First-principles data

monoclinic Ta2Nb4As3Sb3 [Cm]; PET-OMAD-S (machine-learned potential); B_0 150 GPa